DFT results

r2SCAN gives orthorhombic LaMg4Co in Pmma a quadrupole coupling size (Co) of 105 MHz and a highest NQR line (Co) of 22.5 MHz.